Ni2Al3 [P-3m1], Ta impurity, chemical-potential range limited by precipitation of the pure elements or by vacancies forming spontaneously, without other compounds as competing phases by r2SCAN (remark: this method missed its lab check; may not be converged with the cell's size; this route is in doubt) -> activation energy for Ni-vacancy-mediated diffusion at equilibrium under Ni-rich conditions, referenced to the most stable site 6.64 eV, Q (V_Ni mechanism, equilibrium, Al-rich, from the most stable site) 2.38 eV
trinickel silicide (Ni3Si) [Pm-3m], Ta impurity, chemical-potential range limited by precipitation of the pure elements or by vacancies forming spontaneously, without other compounds as competing phases by optB86b-vdW on r²SCAN geometries (remark: the same calculation in r2SCAN missed its lab check; this route is in doubt) -> activation energy for Ni-vacancy-mediated diffusion at equilibrium under Ni-rich conditions, referenced to the most stable site 4.43 eV, Q (V_Ni mechanism, equilibrium, Si-rich, from the most stable site) 1.61 eV